a Si dangling bond (backed by three N) near the interface of Si3N4 on the polar faces of Al0.25Ga0.75N, 1.0 Å into the amorphous Si3N4 from interface 2, the N face, (000-1), of Al0.25Ga0.75N against Si3N4, total charge 0, reaction: Si• + HF → Si-F + H by r2SCAN+rVV10 (remark: one path at one site in one model; the released atom ends up bonded, not free; a doubtful saddle; no saddle lies above both ends; not checked against measurements) => TS energy referenced to the separated reactants, neutral dangling bond and gas-phase HF -0.74 eV
a Ga dangling bond (backed by two As and one O) near the interface of Al2O3 on cation-terminated In0.5Ga0.5As(001), 0.5 Å into the In0.5Ga0.5As from interface 2, the lower cation-terminated (001) face of In0.5Ga0.5As against Al2O3, total charge 0, reaction: among the atoms of Ga• + HF, a step that breaks In-As, In-F, Al-O and O-H and forms Ga-F, In-H and Al-F by HISS (remark: one path at one site in one model; a more direct path may be much lower; not checked against measurements) => TS energy referenced to the separated reactants, neutral dangling bond and gas-phase HF 0.33 eV
dangling bond of N3≡Ga• type near the SiO2 interface with both polar faces of GaN, 0.7 Å into the GaN from interface 1, the Ga face, (0001), of GaN against SiO2, total charge 0, reaction: among the atoms of Ga• + HF, a step that breaks Ga-O, Ga-F, Ga-O and O-H and forms Ga-F and H-H by HSE06 (remark: one path at one site in one model; a more direct path may be much lower; an end point may not be fully relaxed; may include a change elsewhere in the stack; more than one step, with one saddle converged; not checked against measurements) => TS energy referenced to the separated reactants, neutral dangling bond and gas-phase HF 0.36 eV
a Si dangling bond (backed by three N) near the interface of Si3N4 on the polar faces of GaN, 5.1 Å into the amorphous Si3N4 from interface 2, the N face, (000-1), of GaN against Si3N4, total charge 0, reaction: Si• + HF → Si-F + H by r²SCAN (remark: one path at one site in one model; a higher saddle may be missing; more than one step, with one saddle converged; not checked against measurements) => TS energy referenced to the separated reactants, neutral dangling bond and gas-phase HF -0.15 eV
Si(110)/SiO2 interface, Si dangling bond (backed by three Si, a centre of the Pb family) near the interface, 0.7 Å into the Si from interface 2, total charge 0, reaction: Si• + HF → Si-F + H by r2SCAN+rVV10 (remark: one path at one site in one model; the released atom ends up bonded, not free; an end point may not be fully relaxed; more than one step, with one saddle converged; not checked against measurements) => TS energy referenced to the separated reactants, neutral dangling bond and gas-phase HF 0.79 eV
dangling bond of N3≡Ga• type near the SiO2 interface with both polar faces of Al0.25Ga0.75N, 0.6 Å into the Al0.25Ga0.75N from interface 1, the metal face, (0001), of Al0.25Ga0.75N against SiO2, total charge 0, reaction: among the atoms of Ga• + HF, a step that breaks O-H and forms O-H by HISS (remark: one path at one site in one model; a more direct path may be much lower; not checked against measurements) => TS energy referenced to the separated reactants, neutral dangling bond and gas-phase HF 0.30 eV
an In dangling bond (backed by two As and one O) near the interface of HfO2 on In-terminated InAs(001), 0.3 Å into the InAs from interface 1, the upper cation-terminated (001) face of InAs against HfO2, total charge 0, reaction: In• + HF → In-F + H by LC-ωPBE (remark: one path at one site in one model; the released atom ends up bonded, not free; not checked against measurements) => TS energy referenced to the separated reactants, neutral dangling bond and gas-phase HF 0.31 eV, final-state energy on the reaction path, measured from the unreacted neutral dangling bond and isolated HF -0.69 eV, E(separated products) − E(separated reactants) 0.73 eV
unsaturated bond on a Si atom bonded to three other Si atoms, close to the interface of Al2O3 on Si(001), 0.5 Å into the Si from interface 2, the lower (001) face of Si against Al2O3, total charge 0, reaction: Si• + HF → Si-F + H by RPBE (remark: one path at one site in one model; the released atom ends up bonded, not free; an end point may not be fully relaxed; more than one step, with one saddle converged; not checked against measurements) => TS energy referenced to the separated reactants, neutral dangling bond and gas-phase HF 0.33 eV